First-principles data

Within DFT (r2SCAN), Pd3Pt (space group #65) is found to have a shear modulus of 60.3 GPa, a Young's modulus of 165 GPa, a Poisson ratio of 0.37, a density of 14.2 g/cm³, a hydrostatic bulk modulus of 204 GPa and a universal anisotropy index of 0.89.